DFT results

Q: What does rev-vdW-DF2//r2SCAN+rVV10 give for the reaction Al* + Hacnac(g) → Al(acnac)* + H* (on O) (acnac = 4-iminopent-2-en-2-olate) at a top Al atom (originally bonded to 3 O) on bare (0001) surface of α-Al₂O₃ (lateral cell area of 1.37 nm²) (remark: not checked against measurements)?
A: The ligand-uptake reaction energy is -2.80 eV.

Task: estimate the r2SCAN+rVV10 result for the reaction Hf(acac)* + Hacac(g) → Hf(acac)2* + H* (on O) at a top Hf atom (originally bonded to 5 O) on bare amorphous HfO2 (1.19 nm² cell) (remark: not checked against measurements; a state may be metastable; crowded by its periodic images; one patch of a glass that a learned potential made).
Answer: ligand-uptake reaction energy -1.61 eV

Task: estimate the HSE06-D3(BJ)//r2SCAN+rVV10 result for the reaction Al* + THF(g) → Al(THF)* at a top Al atom (originally bonded to 5 F) on (01-12) surface of α-AlF₃ at its pentacoordinate site (lateral cell area of 1.92 nm²) (remark: not checked against measurements).
Answer: ligand-uptake reaction energy -1.89 eV

Task: estimate the rev-vdW-DF2//r2SCAN+rVV10 result for the reaction Zr(NMe2)* + F* + Ga(NMe2)3(g) → Zr(NMe2)2* + GaF(NMe2)2(g) at a top Zr atom (originally bonded to already come out onto the surface, 6.4 Å from its site, and has 6 F) on surface-fluorinated monoclinic ZrO₂(-111) (F coverage: 18.0 atoms/nm²) (after surface restructuring, in a cell of 1.33 nm²) (remark: not checked against measurements; includes a rearrangement of the surface; the surface has many rebuilt forms, and lower ones may exist; the surface is metastable, as it has a lower form).
Answer: ligand-uptake reaction energy 0.22 eV

Q: What does rev-vdW-DF2//r2SCAN+rVV10 give for the reaction Hf(CH3)2* + F* + Al(CH3)3(g) → Hf(CH3)3* + AlF(CH3)2(g) at a top Hf atom (originally bonded to 6 F) on HfF₄(100) slab (lateral cell area of 1.52 nm²) (remark: not checked against measurements)?
A: The ligand-uptake reaction energy is 0.96 eV.

Task: estimate the RPBE//r2SCAN+rVV10 result for the reaction InCl3* + CH3CN(g) → InCl3(CH3CN)* at a top In atom (originally bonded to 5 O) on clean bixbyite In₂O₃(111) (lateral cell area of 1.78 nm²) (remark: not checked against measurements; a state may be metastable; the last uptake includes an O atom's return to its site).
Answer: ligand-uptake reaction energy -0.65 eV

Task: estimate the HSE06-D3(BJ)//r2SCAN+rVV10 result for the reaction Ga(OCH3)2* + CH3OH(g) → Ga(OCH3)3* + H* (on O) at a top Ga atom (originally bonded to 3 O) on bare β-Ga2O3(010) (1.37 nm² cell) (remark: not checked against measurements; the surface is metastable, as it has a lower form).
Answer: ligand-uptake reaction energy -1.29 eV